{"compound": "Pb₂SSe", "space_group": "P4/mmm, No. 123", "system": "+2% uniaxial deformation along [001]", "method": "PBEsol", "average transverse strain [%]": -0.180}